Task: estimate the DFT-r2SCAN result for a dilute Sb dopant in 211 MAX phase AlZr2C.
Answer: heat of solution of Sb on C's site 3.13 eV, heat of solution of Sb on C's site at saturation 4.90 eV and change of volume by one atom of Sb on C's site 22.7 Å³

Task: estimate the derived from a search for surface states (r²SCAN) result for orthorhombic Lu6Ba4O13 [Iba2, No. 45] (remark: may differ on a face or cut of like energy).
Answer: share of the crystal's semilocal gap that the face keeps 95 %

Task: estimate the r²SCAN+rVV10 result for the (001) surface of Ba2TiO4 [I4/mmm].
Answer: ionization energy 3.43 eV

Task: estimate the DFT-r2SCAN result for orthorhombic CuMn8Sr8Na7H48 [Imm2, No. 44] (remark: the magnetic order is undecided).
Answer: net magnetic moment 0.11 μB/atom